DFT results

Compound, Case, Theory, ΔE_sub [eV]
Ge2PBr, "silicon-for-phosphorus substitution in a sheet, biaxially strained in plane by +2%, doped at 1 in 8", PBEsol, 1.08